Calculated properties

## reaction Ir(acac)(CO)2* + H* → Ir(CO)2* + Hacac* on Ir(100), Hacac: acetylacetone (enol), acac: acetylacetonate
harmonic transition-state theory on rev-vdW-DF2 results
remark: this method missed its lab check on barriers; the saddle is only one stage's, and another may be higher; DFT didn't follow the whole path
common logarithm of the rate constant of the forward reaction in s⁻¹ per site, at 200 °C and unit coverages: 4.1
common logarithm of the rate constant of the forward reaction in s⁻¹ per site, at 300 °C and unit coverages: 5.7
common logarithm of the rate constant of the forward reaction in s⁻¹ per site, at 400 °C and unit coverages: 6.9
log10 of the backward rate constant in site⁻¹ s⁻¹ at 300 °C and unit coverages: 2.9

## amorphous oxide of In and Ga in the atomic ratio 1:2, Ga atom (bonded to 6 O at 1.88 to 2.20 Å), melt-quench model no. 7, without defects
r2SCAN with semicore states results
remark: such values missed their lab check; a learned potential made the glass
NQCC C_Q for Ga-71: 15.2 MHz

## the gas-phase addition MoO2(acac)2 + SiH4 → Mo(SiH3O)(acac)2(OH), acac: acetylacetonate
PBE0-D3(BJ)//ωB97X-D3(BJ) (ωB97X-V for some structures) results
remark: not checked against measurements
298 K activation enthalpy for the singlet channel measured from the separated-reactant asymptote: 108.3 kJ mol⁻¹

## polar orthorhombic (Pca21) Hf0.5Zr0.5O2 with Ti on 12.5% of the cation sites, (001) film at 0% biaxial strain, one quasi-random Hf14Zr14Ti4O64 cell, uniform polarization reversal with oxygen crossing the cation planes, through Pbcm
r²SCAN results
remark: not checked against measurements
energy barrier for polarization reversal: 138.6 meV per formula unit
E_reversed − E_initial (dopants fixed in place): 1.7 meV per formula unit
spontaneous polarization P_s (half the switched charge along c): 73.9 μC/cm2

## reaction ScCp2Cl* → ScCp2* + Cl* on Al/Sc-terminated Al3Sc(111) precovered with 3.4 CH3CH(CH2)CH3 per nm², 2.03 nm² of surface per periodic cell
rev-vdW-DF2 results
remark: this method missed its lab check on clean surfaces' barriers; the barrier may be too high, as the path starts above the reactants' lowest state; it binds differently on the clean surface
transition-state destabilization relative to the clean surface, both energies referenced to the gas (positive = less stable): 2.15 eV

## monoclinic HfO2(-111) bearing 2.3 terminal OH and 2.3 bridging OH per nm² (hydroxylated), reaction O-H* + SiH2Me2 → O-SiHMe2* + H2 (first ligand exchange), calculated in a cell of 1.31 square nanometers
transition-state theory on rev-vdW-DF2//r2SCAN+rVV10 results
remark: r2SCAN+rVV10 missed its lab check on barriers; a higher saddle may lie on the way; other bonds change too
log10 of the rate constant (s⁻¹) for reaction from the adsorbed state at 300 °C: 6.4
log10 of the rate constant (s⁻¹) for reaction from the adsorbed state at 400 °C: 7.3

## MgAl2O4 spinel [Fd-3m], Ce on Mg's site
r2SCAN with HSE06 band edges results
remark: less sure for a partly filled d or f shell; the host's gap may be too narrow; not checked against measurements
(2+/1+) charge transition level above the VBM: 2.95 eV
(2+/1+) charge transition level below the CBM: 4.24 eV
(1+/0) charge transition level above the VBM: 6.64 eV
(1+/0) charge transition level below the CBM: 0.54 eV

## single Ni adatom on a freestanding 1T-SnS2 monolayer
r2SCAN+rVV10+SOC results
remark: at one charge the adatom has sunk in, nearly as a split interstitial; such values missed their lab check
(2+/1+) charge transition level above the VBM: -0.48 eV
(2+/1+) charge transition level below the CBM: 2.44 eV
defect level ε(+2/+1) with respect to the vacuum level: -7.59 eV

## Al(CH3)2ClF* → Al(CH3)2Cl* + F* over the clean Al-terminated D023-ZrAl3(110) surface
r2SCAN+rVV10//rev-vdW-DF2 results
remark: the same calculation in rev-vdW-DF2 missed its lab check
activation energy (E_a) relative to the adsorbed reactant state: 1.05 eV

## Ru(Me-amd)(CO) adsorbed on Ru(10-15) precovered with 11.8 O per nm², 1.35 nm² cell, Me-amd: N,N'-dimethylacetamidinate
optB88-vdW//rev-vdW-DF2 results
remark: the same calculation in rev-vdW-DF2 missed its lab check on clean surfaces; the search may have missed a lower arrangement of the layer; it binds differently on the clean surface
ΔΔE_ads vs. clean surface (positive = weaker binding): 2.18 eV

## SiH2CH3 adsorbed on Si-terminated IrSi(011) (axes b < a < c) precovered with 4.4 PF3 per nm², 1.57 nm² cell
rev-vdW-DF2 results
shortest Si–Ir bond length between adsorbate and surface: 2.33 Å
shortest bond from adsorbate Si to surface Si: 2.65 Å
shortest H–Si bond length between adsorbate and surface: 1.65 Å
r_max(C–H), adsorbate-internal bonds: 1.10 Å
d(C–Si) in the adsorbate: 1.87 Å
r_max(Si–H), adsorbate-internal bonds: 1.71 Å

## gallium monophosphide, substitutional Cr impurity at the Ga site (CrGa), energetically preferred configuration in each charge state
r²SCAN results
remark: not checked against measurements
defect relaxation volume in charge state +1 at E_F = E_VBM: -0.4 Å³
relaxation volume for q = +1, E_F at the CBM: -3.5 Å³
slope of defect formation energy vs. (001) biaxial tensile strain, charge state +1, Fermi level at VBM: 2 meV/%
strain derivative of the defect formation energy under uniaxial tension along [110], charge state +1, Fermi level at the VBM: 1 meV/%

## monoclinic zirconium(IV) oxide, substitutional Se impurity at the O site (SeO), charge -1, spin 1/2, on the O site with 3 Zr at a mean 2.09 Å, about C1 symmetry, nucleus: Zr with 7 O at 2.04 to 2.34 Å and 1 Se at 3.42 Å, 4.03 Å from the atom with the most spin
r2SCAN on HSE06 geometries results
remark: hardly checked against measurements for such a metal; much of the isotropic part may be the PAW potential's error; the isotropic part is numerically unsure by about 3 MHz; the orbital term is left out, and may be large; the isotropic part lacks core polarization; in a test radical the isotropic part was over 25% off the all-electron value
isotropic hyperfine parameter a for zirconium-91: 3.21 MHz

## interstitial O near the interface of amorphous Al2O3 on amorphous SiO2, 0.9 Å into the amorphous Al2O3 from interface 2, bonded to 4 Al at charge +2, bonded to 4 Al at charge -2
HSE results
remark: one site in one model; the defect moves or rebonds away from this site; a charge may be bound only by the small cell; this method missed its lab check
effective U for charge state -1: -0.56 eV

## amorphous InGa3Zn2O8 with an amorphous Al2O3 overlayer, Zn atom (bonded to 5 O at 2.00 to 2.27 Å; bonded to the added O; 5.8 Å into the amorphous InGa3Zn2O8 from the interface) at interstitial O (charge 0; 6.4 Å into the amorphous InGa3Zn2O8 from the interface) in a stack
PBEsol ΔSCF on HSE06 geometries results
remark: atoms' shifts narrowly missed their lab check; one small model of the interface; includes a wider rearrangement of the stack; atoms move off their sites
Zn 2p chemical shift from the average binding energy in the bulk-like region of the amorphous InGa3Zn2O8 in the absence of the defect: 0.19 eV
Zn 2p core-level shift in the initial-state approximation, relative to the average for atoms inside the amorphous InGa3Zn2O8 in the absence of the defect: 0.12 eV
screening contribution to the Zn 2p binding-energy shift with respect to the average inside the a-InGa3Zn2O8 without the defect: 0.07 eV

## WO3 with an amorphous structure, one H2 molecule, deepest energy well in a single cell, centered 2.9 Å from the closest atom of the undisturbed matrix, with a closest contact of 2.67 Å between H and O
rev-vdW-DF2 on r2SCAN+rVV10 geometries results
remark: not checked against measurements; a learned potential made the glass; its cells are open ones, with large voids; a structure isn't fully relaxed
solution energy E_sol (gas-phase reference, negative = bound): -0.11 eV

## thermal ALD of CoSi2 on Co/Si-terminated CoSi2(110) from Co(iPr-amd)2, then Si2Cl6, then H2, doses: 10 Pa for 2 s then 100 Pa for 10 s then 100 Pa for 10 s, with 5 s purges, iPr-amd: N,N'-diisopropylacetamidinate
a mean-field microkinetic model on optB88-vdW//rev-vdW-DF2 (worse than guessing on published processes) results
remark: this model missed its lab check; the precursor already loosens a ligand as it lands; the model has no sink for the precursor's carbon, so any that stays limits growth; self-limited growth, off the film's composition; the amount may depend on the film's assumed reach
net growth per cycle (GPC) of Co at 400 °C: 1.4 atoms/nm²
net growth per cycle (GPC) of Si at 400 °C: 0.96 atoms/nm²

## RhSi [Pnma], W on Rh's site
PBEsol on r2SCAN geometries results
remark: not checked against measurements
solution energy of W relative to bulk W and bulk Rh: 2.44 eV

## amorphous multicomponent oxide with In, Ga and Zn cations in a mole ratio of 3:2:1, O atom (bonded to 1 In, 1 Ga and 1 Zn; 2.95 Å from the defect) at interstitial H (charge -1; as H on metal; nearest metals Zn at 1.6 Å, In at 1.9 Å, In at 2.8 Å, Ga at 3.1 Å and In at 3.4 Å)
LAK on r2SCAN geometries results
remark: such values missed their lab check; a learned potential made the glass; usually not the lowest form at this charge; includes a lasting rearrangement of the glass
¹⁷O quadrupolar coupling constant C_Q: 5.08 MHz

## substitutional Nb on the Ru site in amorphous Ru46W28N26, averaged over sites
RPBE on r2SCAN geometries results
remark: not checked against measurements; a learned potential made the glass; only 2 sites gave a value
substitutional energy with respect to bulk niobium and bulk ruthenium: -1.23 eV

## IGZO [R3m, #160], substitutional W impurity at the Ga site (WGa), ordered structure, +3 charge state
r2SCAN + T-matrix results
remark: not checked against measurements; the defect's scattering is probably a little low; a charged defect's resonance can depend on the cell's size; the real, disordered material conducts heat much less well
lowest phonon scattering resonance frequency (sharp or broad) from phase-shift analysis: 2.5 THz

## gallium mononitride, Li-Li pair (Li_{i}–Li_{Ga}), energetically preferred configuration in each charge state
DD-r2SCAN results
remark: not checked against measurements
minimum principal component of the elastic dipole tensor, charge state +1, Fermi level at the valence band maximum (positive for expansion): 5.6 eV
middle of the three eigenvalues of the elastic dipole P, charge state q = +1, Fermi level pinned at the VBM, P > 0 for expansion: 11.1 eV
largest eigenvalue of the defect force-dipole tensor at charge +1, with the Fermi level at the valence band edge (positive when the defect expands the lattice): 11.6 eV

## α-cristobalite SiO2(101) slab bearing 4.9 single silanols (≡Si-OH) per square nanometer of surface, band of the Si-O stretch of OH bonded to Si (mixed with the motion of the slab's own bonds; 3 modes per cell) at the reacting site before the step O-HfBr3* + H2O → O-HfBr2(OH)* + HBr (earlier: HfBr4 binds at O-H and loses Br as HBr), cell covering 1.6 square nanometres
rev-vdW-DF2 results
remark: such values missed their lab check in r2SCAN+rVV10
mean harmonic wavenumber weighted by IR intensity: 945 1/cm

## diffusion of the pair of substitutional Mg and a vacancy on Cu sites along the (211) twin boundary in θ-CuAl2
GGA-PBEsol results
remark: not checked against measurements; the defect's lowest form includes an antisite, and might come apart
segregation energy relative to the same defect in bulk CuAl2 (negative = favourable): -0.92 eV